First-principles data

compound; symmetry; functional; remark; energy of mixing from SnSi2O6 and GeSi2O6 in the C2/c structure [meV/atom]
monoclinic SnGeSi₄O₁₂; C2; WC; doubtful: it includes the strain energy of another functional's geometry; 7.243